MnNiSeTe(11-20) surface (No. 156), 5.8 Å film by DFT-PBE → mean nearest-neighbor separation 2.437 Å, slab thickness between the outermost nuclei 5.022 Å, minimum atomic pair distance r_min 2.345 Å
cubic SrSnO3 (No. 221) by HSEsol → computed VBM–CBM gap 3.11 eV [observed: SrSnO3 (Pnma): optical gap 3.88 eV (298 K, direct allowed, undoped sample, UV-visible absorption)]
InGa3Se2S2 (P3m1), neutral Ga-on-Se antisite (site 1 of 2), 32-atom cell, from the pure elements by DFT (LDA) (remark: doubtful: it includes the strain energy of another functional's geometry) → defect formation enthalpy ΔHf 2.84 eV
Ta2VC3(001) surface (No. 71), 14.0 Å film by DFT-PBE → mean nearest-neighbor separation 2.135 Å, slab thickness between the outermost nuclei 12.35 Å, minimum atomic pair distance r_min 2.067 Å
C54-TiSi2(010) surface, 8.2 Å film by DFT-PBEsol → DOS near EF (about ±0.2 eV) 0.542 states/eV per atom
Ba2FeNbO6 (No. 123), point defect Cu_i[0], 30-atom cell by DFT-PBEsol (remark: not the ground state) → DOS near EF (about ±0.4 eV) 0.242 states/eV per atom, DOS spin polarization near EF -42.13 %, total magnetic moment per cell 11.61 Bohr magnetons, largest local spin magnetic moment μ_spin 3.143 Bohr magnetons
TeO2, (001) film, about 9 Å thick, with Se for the outermost Te by HSE06@PBE → E_vac − E_VBM 7.20 eV
ordered RbBr0.5I0.5 (No. 123), point defect Br_I[0], 32-atom cell, from the pure elements by PET-OMat-S (machine-learned potential) → defect formation enthalpy ΔHf -0.56 eV
YAlO3, (11-20) film, about 11 Å thick (on the ordered crystal's own axes) by HSE06@PBE → computed VBM–CBM gap 5.63 eV
Co3Cu (Pm-3m) by DFT-PBE → atomic volume 11.3 Å3/atom
GaAl2As3 (P3m1), neutral As vacancy (next to 3 Al and 1 Ga), 24-atom cell by DFT (LDA) (remark: doubtful: the moment doesn't fit the electron count, so bands are partly filled on this k-mesh) → computed E_LUMO − E_HOMO 0.000 eV
GeSi2N4(010) surface (No. 11), 7.5 Å film by PBE0@PBE → electron affinity χ 4.15 eV
ordered InBr0.5I0.5 (No. 12) by LAK (remark: doubtful: it includes the strain energy of another functional's geometry) → heat of formation -0.84 eV per atom
MgAg(10-10) surface (No. 166), 3.4 Å film by DFT (LDA) (remark: doubtful) → DOS near EF (about ±0.2 eV) 0.359 states/eV per atom
VWS2Se2, sheet by DFT-PBE (remark: doubtful) → electron work function 5.66 eV
ilmenite-type ZnTiO3 (R-3), (0001) surface, 18.8 Å film by DFT (LDA) → electron affinity χ 3.81 eV
NbGe2 (P6222), (0001) surface, 4.5 Å film by DFT-r2SCAN → DOS near EF (about ±0.2 eV) 0.668 states/eV per atom
SrCaC2O6 (No. 26) by DFT-PBE → electron effective mass 1.11 m_e
Sn3Ge3Se3Te2S (No. 38) by DFT-r2SCAN (remark: doubtful: it includes the strain energy of another functional's geometry) → heat of formation -0.19 eV per atom
TaGeSi (I4mm) by DFT-PBE → computed VBM–CBM gap 0.00 eV [observed: TaGeSi (phase not stated): band gap 0 eV (metallic, no gap)]
WSSe (No. 160), sheet, 1 layer by DFT-PBEsol (remark: doubtful) → electron affinity χ 4.03 eV
RhNiAl2 (P4/mmm), (110) surface, 8.4 Å film by PET-OMat-S (machine-learned potential) → specific surface energy 1.57 J m⁻²
ordered Ga0.6Al0.4As(11-20) surface (No. 160), 6.0 Å film by DFT-PBEsol → computed minimum direct energy gap 0.394 eV [observed: Ga0.6Al0.4As (alloy, F-43m): band gap 1.92 eV (film, 296 K, band-edge photoluminescence peak energy, composition by AES)]
TaZrTe2S2 (No. 10) by DFT-PBEsol (remark: doubtful: it includes the strain energy of another functional's geometry) → ΔE_mix vs. P2/m TaZrS4 and P2/m TaZrTe4 16.29 meV/atom